MACE-MPA-0 (machine-learned potential) gives Be4Cd3S2Te6Zn in Fmm2, orthorhombic an E_form of -0.45 eV per atom.